{"compound": "wurtzite AlN with Zn on 8.33% of the cation sites and Zr on 8.33% of the cation sites", "system": "(0001) film at +2% biaxial strain, one quasi-random Al40Zn4Zr4N48 cell, lowest unconstrained path found for polarization reversal in 48 formula units", "method": "r2SCAN", "remark": "not checked against measurements", "switching barrier E_b [meV per formula unit]": 72.5}
{"compound": "wurtzite Zn0.67Mg0.33O with Ca on 16.7% of the cation sites", "system": "stress-free, one quasi-random Zn24Mg16Ca8O48 cell, uniform polarization reversal through the layered hexagonal structure", "method": "r2SCAN+rVV10", "remark": "not checked against measurements; probably an upper bound", "switching barrier E_b [meV per formula unit]": 24.0}